GGA-PBEsol run on Ta2VMn3Sn2 (space group Amm2, No. 38) finished: average distance between Ta and its 12 nearest neighbours = 2.790 Å